Calculated properties

r2SCAN meta-GGA predicts that CuDy3GeS7 (space group #173) has a density of 5.78 g/cm³ and an energy above competing phases of -20 meV/atom. As measured, it has a density of 5.839 g/cm³ (hexagonal, calculated from X-ray cell).
r2SCAN+rVV10 predicts that LuSbTe (space group #129) has a density of 8.79 g/cm³, an energy above competing phases of 6 meV/atom, a cohesive energy of 4.43 eV/atom and a states at Fermi level of 0.16 per eV per atom.
r2SCAN meta-GGA gives Ag8MgSb (space group #83) a density of 9.23 g/cm³, an energy above competing phases of 58 meV/atom, a cohesive energy of 2.75 eV/atom and a states at Fermi level of 0.28 per eV per atom.
r2SCAN+D4 predicts that SbOF (antimony(III) oxyfluoride) (space group #39) has a density of 5.06 g/cm³ and an energy above competing phases of 46 meV/atom.
r2SCAN meta-GGA predicts that Rh6LiSi4 (space group #187) has a density of 7.96 g/cm³, an energy above competing phases of 56 meV/atom, a cohesive energy of 5.62 eV/atom and a states at Fermi level of 0.38 per eV per atom.
r2SCAN meta-GGA gives MgNa2GeS4 (space group #82) a density of 2.37 g/cm³ and a cohesive energy of 3.60 eV/atom.
r2SCAN meta-GGA gives Cs2Nb3Sn5I (space group P-6m2) a density of 5.09 g/cm³, an energy above competing phases of 114 meV/atom, a cohesive energy of 3.87 eV/atom and a states at Fermi level of 0.44 per eV per atom.
DFT (PBE) predicts that BeIr3La2 (space group #166) has a density of 13.05 g/cm³, an energy above competing phases of 32 meV/atom, a cohesive energy of 6.31 eV/atom and a states at Fermi level of 0.63 per eV per atom.
r2SCAN+D4 gives Al2Zr3Te8Cl2 (space group P-3m1) a density of 4.92 g/cm³, an energy above competing phases of 15 meV/atom and a states at Fermi level of 0.07 per eV per atom.
optB88-vdW gives Mg2CaI3Br3 (space group #157) a density of 4.02 g/cm³.
r2SCAN+rVV10 gives AlAgK2As2 (space group #72) a density of 4.07 g/cm³ and a cohesive energy of 3.06 eV/atom.
optB86b-vdW gives NH3F (space group R-3m) a density of 1.47 g/cm³ and an energy above competing phases of 117 meV/atom.
r2SCAN meta-GGA gives KPO2F2 (potassium difluorophosphate) (space group #62) a density of 2.52 g/cm³, an energy above competing phases of 4 meV/atom and a cohesive energy of 4.65 eV/atom.
r2SCAN+rVV10 gives BiSrRb (space group #62) a density of 4.90 g/cm³, an energy above competing phases of -49 meV/atom and a cohesive energy of 2.66 eV/atom.
r2SCAN meta-GGA predicts that CsPbF3 (space group R3c) has a density of 5.97 g/cm³, an energy above competing phases of -15 meV/atom and a cohesive energy of 3.93 eV/atom. As measured, CsPbF3 (Pm-3m) has a density of 6 g/cm³.
r2SCAN meta-GGA predicts that SrAg (space group Cmcm) (no spin) has a density of 5.13 g/cm³, a cohesive energy of 2.62 eV/atom and a states at Fermi level of 0.612 per eV per atom. When SrAg (orthorhombic, Pnma) is measured, the density is 5.13 g/cm³ (X-ray diffraction).